We ran r2SCAN with spin–orbit coupling on the Ti-Ni-Zn compound TiNi9Zn2 [P4/mmm, no. 123] and found that its magnetocrystalline anisotropy coefficient is 0.065 MJ/m³, its E_MCA is 0.0068 meV per magnetic atom, its μ₀H_K is 0.64 T, its dimensionless magnetic hardness (κ) is 1.12 and its upper limit of the energy product is 13 kJ/m³.

We ran r2SCAN with spin–orbit coupling on manganese phosphide (Mn2P3) [C2/m, no. 12] and found that its magnetocrystalline anisotropy coefficient is 0.22 MJ/m³ and its E_MCA is 0.046 meV per magnetic atom.

We ran r2SCAN with spin–orbit coupling on the Fe-Rh compound Fe3Rh4 [I4/mmm, no. 139] and found that its magnetocrystalline anisotropy coefficient is -1.07 MJ/m³ and its E_MCA is -0.21 meV per magnetic atom.

When the Hf-Co-In-Sn compound Hf4Co2In4Sn [P2/m, no. 10] is calculated with r2SCAN with spin–orbit coupling, the magnetocrystalline anisotropy coefficient is 0.033 MJ/m³ and the E_MCA is 0.022 meV per magnetic atom.

We ran r2SCAN with spin–orbit coupling on the Ti-Ni-Zn compound TiNi15Zn4 [P4/mmm, no. 123] and found that its magnetocrystalline anisotropy coefficient is -0.053 MJ/m³ and its E_MCA is -0.0052 meV per magnetic atom.

We ran r2SCAN with spin–orbit coupling on GdInTeSe [R3m] and found that its magnetocrystalline anisotropy coefficient is 0.088 MJ/m³ and its E_MCA is 0.068 meV per magnetic atom.

We ran r2SCAN with spin–orbit coupling on the Mn-Ga compound Mn2Ga5 [P4/mbm, no. 127] and found that its magnetocrystalline anisotropy coefficient is -0.81 MJ/m³ and its E_MCA is -0.26 meV per magnetic atom.

When MoFe4Pt5 [P4/mmm] is calculated with r2SCAN with spin–orbit coupling, the magnetocrystalline anisotropy coefficient is 7.72 MJ/m³ and the E_MCA is 1.7 meV per magnetic atom.

We ran r2SCAN with spin–orbit coupling on the Pd-Pt-Cu compound Pd12PtCu3 [P4/mmm, no. 123] and found that its magnetocrystalline anisotropy coefficient is -0.46 MJ/m³ and its E_MCA is -0.082 meV per magnetic atom.

When sodium manganese chromium selenide (Na3MnCr3Se8) [R-3m, no. 166] is calculated with r2SCAN with spin–orbit coupling, the magnetocrystalline anisotropy coefficient is 0.15 MJ/m³, the E_MCA is 0.074 meV per magnetic atom and the μ₀H_K is 0.86 T.

We ran r2SCAN with spin–orbit coupling on the Ti-W-Cr compound TiWCr [I4mm, no. 107] and found that its magnetocrystalline anisotropy coefficient is 0.37 MJ/m³ and its E_MCA is 0.10 meV per magnetic atom.

When double perovskite CuIrO6Sr2 is calculated with r2SCAN with spin–orbit coupling, the magnetocrystalline anisotropy coefficient is 2.10 MJ/m³ and the E_MCA is 0.81 meV per magnetic atom.

When calcium palladium iridium oxide (CaPdIrO6) [P-31c, no. 163] is calculated with r2SCAN with spin–orbit coupling, the magnetocrystalline anisotropy coefficient is 23.9 MJ/m³ and the E_MCA is 17 meV per magnetic atom.

We ran r2SCAN with spin–orbit coupling on the Cr-Ga compound Cr5Ga [Cmmm, no. 65] and found that its magnetocrystalline anisotropy coefficient is 0.025 MJ/m³ and its E_MCA is 0.0025 meV per magnetic atom.

We ran r2SCAN with spin–orbit coupling on the Co-Pt compound CoPt2 [Cm, no. 8] and found that its magnetocrystalline anisotropy coefficient is 2.49 MJ/m³, its E_MCA is 0.66 meV per magnetic atom, its μ₀H_K is 8.1 T, its dimensionless magnetic hardness (κ) is 2.28 and its upper limit of the energy product is 120 kJ/m³.

We ran r2SCAN with spin–orbit coupling on the Y-Ta-Fe compound YTaFe2 [P4/mmm, no. 123] and found that its magnetocrystalline anisotropy coefficient is -0.064 MJ/m³ and its E_MCA is -0.014 meV per magnetic atom.

We ran r2SCAN with spin–orbit coupling on ZrCrFe [Amm2] and found that its magnetocrystalline anisotropy coefficient is 0.18 MJ/m³, its E_MCA is 0.027 meV per magnetic atom, its μ₀H_K is 2.0 T, its dimensionless magnetic hardness (κ) is 2.11 and its upper limit of the energy product is 10 kJ/m³.

We ran r2SCAN with spin–orbit coupling on Hf2Co12P7 [P-6] and found that its magnetocrystalline anisotropy coefficient is 0.61 MJ/m³, its E_MCA is 0.30 meV per magnetic atom, its μ₀H_K is 4.3 T, its dimensionless magnetic hardness (κ) is 2.46 and its upper limit of the energy product is 25 kJ/m³.

We ran r2SCAN with spin–orbit coupling on Zr4Mn2In5 [P2/m] and found that its magnetocrystalline anisotropy coefficient is 0.034 MJ/m³ and its E_MCA is 0.025 meV per magnetic atom.

We ran r2SCAN with spin–orbit coupling on CaFeRhC2 [I-4m2] and found that its magnetocrystalline anisotropy coefficient is 0.60 MJ/m³ and its E_MCA is 0.24 meV per magnetic atom.

When bismuth manganese selenide (BiMn2Se4) [Cmcm, no. 63] is calculated with r2SCAN with spin–orbit coupling, the magnetocrystalline anisotropy coefficient is 3.08 MJ/m³, the E_MCA is 1.5 meV per magnetic atom, the μ₀H_K is 12 T, the dimensionless magnetic hardness (κ) is 2.97 and the upper limit of the energy product is 87 kJ/m³.

When FeNaO8Se2 [C2/m, no. 12] is calculated with r2SCAN with spin–orbit coupling, the magnetocrystalline anisotropy coefficient is 0.10 MJ/m³ and the E_MCA is 0.10 meV per magnetic atom.

We ran r2SCAN with spin–orbit coupling on C20H26MnN4O12S2 [P-1, no. 2] and found that its magnetocrystalline anisotropy coefficient is 0.0024 MJ/m³ and its E_MCA is 0.0089 meV per magnetic atom.

When the Fe-Co-Zn compound FeCoZn [I4mm, no. 107] is calculated with r2SCAN with spin–orbit coupling, the magnetocrystalline anisotropy coefficient is -0.44 MJ/m³ and the E_MCA is -0.050 meV per magnetic atom.

We ran r2SCAN with spin–orbit coupling on MnO5Se2 [Pbcn, no. 60] and found that its magnetocrystalline anisotropy coefficient is 0.0053 MJ/m³ and its E_MCA is 0.0038 meV per magnetic atom.

We ran r2SCAN with spin–orbit coupling on the Ni-Pd-Ag compound NiPd6Ag2 [Fmmm, no. 69] and found that its magnetocrystalline anisotropy coefficient is 0.22 MJ/m³ and its E_MCA is 0.18 meV per magnetic atom.

We ran r2SCAN with spin–orbit coupling on Mg4VO5 [I4/m] and found that its magnetocrystalline anisotropy coefficient is -0.021 MJ/m³ and its E_MCA is -0.013 meV per magnetic atom.

When yttrium iron aluminum carbide (YFe2Al2C) [P4/mmm, no. 123] is calculated with r2SCAN with spin–orbit coupling, the magnetocrystalline anisotropy coefficient is 0.38 MJ/m³ and the E_MCA is 0.10 meV per magnetic atom.

When GdI3·9H2O [Pmmn, no. 59] is calculated with r2SCAN with spin–orbit coupling, the magnetocrystalline anisotropy coefficient is 0.0031 MJ/m³ and the E_MCA is 0.0075 meV per magnetic atom.

When the Mn-Fe-Al compound Mn2FeAl [Pmmm, no. 47] is calculated with r2SCAN with spin–orbit coupling, the magnetocrystalline anisotropy coefficient is 0.36 MJ/m³ and the E_MCA is 0.039 meV per magnetic atom.

When mercury manganese selenide (HgMnSe2) [R-3m, no. 166] is calculated with r2SCAN with spin–orbit coupling, the magnetocrystalline anisotropy coefficient is 0.70 MJ/m³, the E_MCA is 0.40 meV per magnetic atom, the μ₀H_K is 4.7 T, the dimensionless magnetic hardness (κ) is 2.48 and the upper limit of the energy product is 29 kJ/m³.

We ran r2SCAN with spin–orbit coupling on lead cadmium manganese fluoride (PbCdMn2F8) [Cmmm, no. 65] and found that its magnetocrystalline anisotropy coefficient is 0.036 MJ/m³ and its E_MCA is 0.021 meV per magnetic atom.